Simulation summary

Formula & Space group & System & Method & Remark & Result \\
\hline
vacant O site near the boundary between non-crystalline HfO$_{2}$ and non-crystalline InGa$_{3}$Zn$_{2}$O$_{8}$ & - & distance to interface 1 = 0.2 Å, in a-HfO$_{2}$, nearest neighbors 2 × Hf, 1 × In & HSE06 hybrid DFT & one site in one model; one charge is only metastable; includes a wider rearrangement of the stack; a lower structure may be missing; this method missed its lab check; includes rebonding & mass-weighted displacement ΔQ between the charge states (+2/0) 26.8 amu^½ Å \\
Ir & Fm$\bar{3}$m & substitutional aluminum dopant & r2SCAN meta-GGA & - & Bader charge of Al 2.32 e; magnetic moment of Al 0.0 μB; relaxation volume -0.7 Å³; shortest Al-Ir distance 2.71 Å \\
near-interface H interstitial in the o-Hf$_{0.5}$Zr$_{0.5}$O$_{2}$(100)/a-SiO$_{2}$ stack & - & 4.1 Å into the orthorhombic Hf0.5Zr0.5O2 from interface 2, bonded to 1 O at charge +1, bonded to 1 Hf + 2 Zr at charge -1 & HISS & one site in one model; a metastable level in HSE06; the H stays a proton, with its electrons on the stack's own atoms; the same calculation in HSE06 missed its lab check & transition level above valence band of orthorhombic Hf0.5Zr0.5O2 (0/-1) 3.12 eV \\
bare CoSi2(111), ending in a Si-Co-Si trilayer & - & O atom (bonded to 2 Si of the surface) of reacted N2O (split into N2 (on Co) and O (on Si)), coverage 0.91 per nm² & r²SCAN on r²SCAN+rVV10 geometries & other products may be lower & Bader charge of O (ground state) -1.62 e; Bader charge of O (with the core hole, counting its charge) -1.03 e; adsorbate's gain of Bader electrons with the core hole (which overstates the charge transfer) 0.41 \\
loss of the allyl radical from gaseous Cu(C3H5) & - & - & B2GP-PLYP-D3(BJ)//ωB97X-D3(BJ) & not checked against measurements & bond dissociation energy at 0 K 1.84 eV \\
gas-phase reaction Hf(nPr)4 → Hf(nPr)3 + nPr & - & - & a collision-limit estimate on CCSD(T)//PBE0-D3(BJ) & not checked against measurements & log10 of an upper bound on the high-pressure rate constant in s⁻¹ (200 °C) -15.3; log10 of an upper bound on the high-pressure rate constant in s⁻¹ (300 °C) -9.0; log10 of an upper bound on the high-pressure rate constant in s⁻¹ (400 °C) -4.6 \\
Si(100)-p(2×2) (clean, buckled dimers) & - & surface Si atom (bonded to 3 Si, and to F of the adsorbate; 0.3 Å below the adsorbate-free surface's top heavy atom; one of 3 alike) beside reacted SF6 (split into F3S (on Si) and 3 × F (on Si)), adsorption density 0.85 nm⁻² & r²SCAN ΔSCF on r²SCAN+rVV10 geometries & its lab check passed, but had no case like this; other products may be lower & core-level Si 2p3/2 binding energy (from the vacuum level of the adsorbate-free surface, calibrated to one measured line) 105.45 eV; core-level Si 2p3/2 binding-energy shift (relative to the substrate's own line) 1.20 eV; initial-state part of the Si 2p3/2 shift (relative to the substrate's own line) 0.78 eV; final-state (screening) part of the Si 2p3/2 shift (relative to the substrate's own line) 0.42 eV \\
(101)-oriented SiO$_{2}$ in the alpha-cristobalite phase with 4.9 surface F atoms per nm² & - & etch step (*O)3SiF + H(g) → (*O)2SiHF + *O• (H• breaking the Si-O back bond, from the Si side), cell area 1.63 nm² & rev-vdW-DF2//r²SCAN+rVV10 & r2SCAN+rVV10 missed its lab check on barriers; a lower path may exist; semilocal DFT tends to lower or remove radicals' barriers; the saddle may be that of another motion & activation barrier (from the adsorbed state) 1.68 eV; transition-state energy (relative to the separated reactants) 1.63 eV; reverse barrier 0.06 eV; overall barrier (largest rise from any state to a later one) 1.68 eV \\
uncovered (111) face of rhodium & - & O atom (bonded to C, and to Rh of the surface) of intact adsorbed EtCOOH, adsorption density 1.01 nm⁻² & RPBE ΔSCF on r²SCAN+rVV10 geometries & its lab check passed, but had no case like this & core-level O 1s binding energy (from the Fermi level, calibrated to one measured line) 532.06 eV \\
amorphous HfO$_{2}$ film surface with an areal OH density of 6.7/nm² & - & reaction O-H* + Hf(NMe2)4 → O-Hf(NMe2)3* + HNMe2 (Hf(NMe2)4 = tetrakis(dimethylamido)hafnium) at a full inhibitor layer of ethanol (bound by EtOH + OH* → C2H5O* + H2O; 5.9 per nm²), less one molecule per cell,, surface cell area 1.19 nm² & r²SCAN+rVV10 & an unconfirmed saddle; one patch of a glass that a learned potential made & reacting H-N distance at the transition state 1.02 Å; reacting Hf-O distance at the transition state 2.83 Å; reacting O-H distance at the transition state 2.76 Å; reacting Hf-N distance at the transition state 2.29 Å \\
gas-phase negative ion formation via e⁻ + CHF$_{3}$ → CHF$_{2}$⁻ + F & - & - & B2GP-PLYP-D3(BJ)//ωB97X-D3(BJ) & not checked against measurements & thermochemical threshold energy at 0 K 4.72 eV \\
gas-phase dissociative ionization e⁻ + SnCl2(NCMe) → SnCl(NCMe)⁺ + Cl + 2 e⁻ & - & NCMe: acetonitrile & B2GP-PLYP-D3(BJ)//ωB97X-D3(BJ) & not checked against measurements & thermochemical threshold energy at 0 K 9.90 eV \\